{"formula": "wurtzite ZnO with Mg on 33.3% of the cation sites", "case": "(0001) film at -1% biaxial strain, one quasi-random Zn32Mg16O48 cell", "xc": "DFT (PBEsol)", "remark": "not checked against measurements", "static k value perpendicular to the c-axis at fixed strain": 7.86, "ε_33^S (static)": 8.74}
{"formula": "wurtzite-phase Al0.75Sc0.25N in which arsenic occupies 2.08% of the anion positions", "case": "zero stress, one Al36Sc12N47As special quasirandom structure (SQS)", "xc": "hybrid DFT (HSE06)", "static k value perpendicular to the c-axis at fixed strain": 9.15, "ε_33^S (static)": 12.29}
{"formula": "wurtzite GaN alloyed with Be and Si at 25% and 25% of the cation sites, respectively", "case": "zero stress, one Ga24Be12Si12N48 special quasirandom structure (SQS)", "xc": "DFT (LDA)", "remark": "not checked against measurements", "static k value perpendicular to the c-axis at fixed strain": 10.02, "ε_33^S (static)": 10.84}
{"formula": "wurtzite-structure GaN with 33.3% of its cation sites occupied by Sc", "case": "(0001) epitaxial film, -3% biaxial strain, alloy modeled by one Ga32Sc16N48 SQS", "xc": "DFT (LDA)", "remark": "not checked against measurements", "static k value perpendicular to the c-axis at fixed strain": 10.58, "ε_33^S (static)": 12.00}